DFT results

formula, system, method, remark, stable charge with the Fermi level at the VBM of Ge [e], stable charge with the Fermi level at the CBM of Ge [e]
near-interface H interstitial in Al2O3/Ge(001), "0.9 Å into the amorphous Al2O3 from interface 1, the upper (001) face of Ge against Al2O3, bonded to 1 O at charge +1, bonded to 1 O at charge -1", DFT (r2SCAN), "one site in one model; shallow levels aren't counted; includes a wider rearrangement of the stack; the H stays a proton, with its electrons on the stack's own atoms", 1, -1